DFT results

CaCdZn2O4 (Amm2) (+1.5% biaxial strain in the (010) plane) was studied in vdW-DF-C09, where its theoretical smallest direct gap equals 0.770 eV. Within DFT-PBEsol, TiCoSi4 (Amm2) is found to have a formation energy of -0.39 eV/atom. YCu2PS2 (I4/mmm, no. 139) was studied in MACE-MPA-0 (machine-learned potential), where its elastic constant C44 equals 4.33 GPa and its Poisson's ratio (Hill average) equals 0.374. Within MACE-MPA-0 (machine-learned potential), MoZrCrN3 (P3m1) (remark: not the ground state) is found to have a volume of 10.4 Å³/atom. Within PBE+D3(BJ), AlB3P4 (P-6m2, no. 187) is found to have a density of 2.156 g/cm³, a mean distance to the nearest neighbour of 1.983 Å, a lattice constant a of 3.434 Å, a lattice constant c of 13.82 Å and a mean distance from the P site to its 3 nearest neighbours of 1.983 Å. Within DFT (r2SCAN), LuAu3Al7 (R-3c, no. 167) (+0.5% [11-20] uniaxial strain) is found to have a density of states within about 0.4 eV of the Fermi level of 0.178 states/eV per atom, an energy relative to the unstrained cell of 0.187 meV/atom and a uniaxial stress, positive in tension of 0.683 GPa. Th2CeO6 (Immm) (-0.8% uniaxial strain along [001]) was studied in r2SCAN+D4 (remark: doubtful), where its hole mass (harmonic mean over directions) equals 1.277 m_e. Within DFT-PBEsol, ordered Hf0.5Ti0.5Si2 (Amm2, no. 38) (+1% [100] uniaxial strain) is found to have a longest distance from Hf to its first shell of neighbours of 2.950 Å and a mean transverse strain of -0.284 %. Within DFT (r2SCAN), ordered Sn0.3125Ge0.6875 (Pm, no. 6) (biaxially strained by +0.8% in the (001) plane) is found to have a volume of 26.9 Å³/atom. Y2AuAgSb4 (P-4m2, no. 115) was studied in DFT-PBEsol, where its density of states within about 0.2 eV of the Fermi level equals 0.294 states/eV per atom. RhCoPt2 (C2/m, no. 12) was studied in DFT-PBEsol, where its shortest distance from Pt to its first shell of neighbours equals 2.653 Å and its longest distance from Pt to its first shell of neighbours equals 2.714 Å. VSiC2 (P3m1, no. 156) was studied in SevenNet-0 (machine-learned potential) (remark: without LO-TO splitting), where its highest zone-center phonon equals 752 cm-1. Within MACE-MPA-0 (machine-learned potential), SrFe2HfO6 (R3, no. 146) ((0001)-plane biaxial strain: +3%, cell clamped out of plane) is found to have an energy relative to the unstrained cell of 24.76 meV/atom and a mean in-plane stress, positive in tension of 10.21 GPa. Sn7Si (Cm) (-0.75% biaxial strain in the (001) plane) was studied in PET-MAD-S 1.6 (machine-learned potential), where its energy relative to the unstrained cell equals 0.892 meV/atom and its mean in-plane stress, positive in tension equals -0.589 GPa. KFe2BiAs (I4mm, no. 107) (biaxially strained by +2.25% in the (100) plane) was studied in DFT-PBEsol, where its volume equals 21.4 Å³/atom. ordered KCl0.5Br0.5 (P4/mmm, no. 123) was studied in DFT-PBE, where its elastic constant C33 equals 43.10 GPa, its elastic constant C44 equals 3.11 GPa, its Poisson's ratio (Hill average) equals 0.312, its longitudinal speed of sound in a polycrystal equals 3.200 km/s, its transverse speed of sound in a polycrystal equals 1.673 km/s and its elastic Debye temperature equals 178.2 K. Within r2SCAN+rVV10, VSnSe2S2 (P3m1, no. 156) (-4.5% [1-100] uniaxial strain) is found to have a density of states within about 0.2 eV of the Fermi level of 0.213 states/eV per atom, a spin polarisation near the Fermi level of 58.27 % and a largest spin moment on one atom of 1.394 μB. Experiment gives Si (Fd-3m) a band gap of 1.11 eV (cubic). Si was studied in PBE+SOC, where its theoretical band gap equals 0.59 eV. Within HSE06@PBE, a freestanding sheet of Ga3TeSeS is found to have a theoretical smallest direct gap of 2.510 eV. zinc-blende HgTe (+2.4% strain along [001], no Poisson relaxation) was studied in DFT-PBEsol, where its lowest optical phonon at the zone centre (negative if imaginary) equals 102.7 cm⁻¹. Within MACE-MPA-0 (machine-learned potential), Na4OsN2S (P4/mmm, no. 123) is found to have a lowest optical phonon at the zone centre (negative if imaginary) of 29.83 cm⁻¹. Within PET-OMat-S (machine-learned potential), In4GaPAs4 (R3m) is found to have a volume of 27.8 Å³/atom. monoclinic K2SnCl6 (biaxially strained by +1.6% in the (010) plane) was studied in DFT-PBEsol (remark: doubtful), where its hole mass (harmonic mean over directions) equals 2.920 m_e. Within DFT-PBEsol, Ga3AsSb2 (Imm2) (on the lattice of In3AsSb2) is found to have a mean distance to the nearest neighbour of 2.687 Å and a mean distance from the Ga site to its 4 nearest neighbours of 2.754 Å.